First-principles data

GGA-PBEsol predicts that diplatinum silicide (Pt2Si) (Fm-3m) (remark: without LO-TO splitting) has a highest phonon wavenumber at q = 0 (without LO–TO splitting) of 338 cm⁻¹.